DFT results

1. O5 W1 Zr1 (I4mm), pressurized to 10 GPa: LDA (remark: doubtful) hole mass (harmonic mean over directions) 1.729 m_e
2. In1 Se1, 2D form: GGA-PBE hole mass (harmonic mean over directions) 3.862 m_e
3. YAlO3 (R32), -3% uniaxial strain along [0001], other dimensions held: GGA-PBE (remark: doubtful) hole mass (harmonic mean over directions) 1.724 m_e
4. H2S (P42nm): r²SCAN+D3(BJ) (remark: doubtful) hole mass (harmonic mean over directions) 1.319 m_e